First-principles data

When an O vacancy near the interface of monoclinic ZrO2(001) on amorphous SiO2 (3.5 Å into the monoclinic ZrO2 from interface 2, at a site bonded to 3 Zr) is calculated with r²SCAN (remark: one site in one model; the defect moves or rebonds away from this site; a nearby site is lower; a lower state of another sort isn't counted; the same calculation in HSE06 missed its lab check), the Fermi level above the monoclinic ZrO2 VBM at which charge states +2 and +1 have equal formation energy is 3.27 eV.